Computed values

Formula; System; Theory; Remark; Quadrupole coupling C_Q of ¹⁷O [MHz]
amorphous InGaZnO4 (cooled at 3 K/ps); "O atom (bonded to 1 In, 1 Ga and 1 Zn; to 2 In, 1 Ga and 1 Zn without the defect; 3.13 Å from the defect) at an O vacancy (charge +2; the missing O was bonded to 1 Ga and 2 Zn; nearest metals Ga at 2.0 Å, Zn at 2.1 Å, Zn at 2.7 Å, Ga at 3.1 Å and Ga at 3.1 Å)"; LAK on r2SCAN geometries; "such values missed their lab check; a learned potential made the glass; the structure isn't a minimum in HSE06; includes a lasting rearrangement of the glass"; -3.77